DFT results

We ran PBE0 on RbScTi2O6 (R-3) and found that its high-frequency relative permittivity is 3.26, its lowest zone-center optical phonon frequency is 53 cm^-1 and its frequency of the highest optical mode at the Γ point (LO–TO splitting included) is 759 cm^-1.